MgCo6P4 (space group P-6m2), Cl substituting for P (9-fold site), 1 in 12
functional: DFT-LDA
density of states within about 0.4 eV of the Fermi level: 0.657 states/eV per atom

CaGa$_4$ (space group C2/m, #12), (010) slab, 9.1 Å thin film
functional: DFT (PBEsol)
surface energy: 0.99 J/m2

TiBi$_2$ (space group I4/mcm, #140)
functional: DFT (PBEsol)
calculated band gap: 0.00 eV

HfIrSn, (110) film, about 9 Å thick
functional: BEEF-vdW
work function: 4.25 eV

Y$_2$ScZr$_3$N$_6$ (space group C2/m, #12), (010) slab, 4.9 Å thin film
functional: PET-OMat-S (machine-learned potential)
surface energy: 2.28 J/m2

MnCuPt$_8$Pd$_6$ (space group Cmmm, #65)
functional: DFT (PBEsol)
volume: 14.5 Å³/atom

CoNi$_3$ (space group R$\bar{3}$m, #166), (11$\bar{2}$0) slab, 3.7 Å thin film
functional: r2SCAN meta-GGA
surface energy: 2.50 J/m2

In$_2$Ga$_2$P$_3$As (space group P3m1, #156), (11$\bar{2}$0) slab, 8.0 Å thin film
functional: DFT (PBEsol)
calculated band gap: 1.49 eV

La$_3$Rh$_9$B$_2$Ge (space group P$\bar{3}$m1, #164), carbon at the boron position (C$_{\mathrm{B}}$), 25% C substitution
functional: rev-vdW-DF2
density of states within about 0.4 eV of the Fermi level: 0.526 states/eV per atom

GaAl4P2As3 (space group Cm)
functional: r2SCAN meta-GGA
lattice constant a: 13.12 Å
lattice constant b: 3.954 Å
lattice constant c: 9.688 Å

Sn5O6 (space group P21/c), N substituting for O (site 2 of 3), 1 in 24
functional: rVV10
substitution energy: 4.58 eV

Zr$_2$Ti$_2$N$_3$ (space group C2/m, #12)
functional: r2SCAN meta-GGA
volume: 12.3 Å³/atom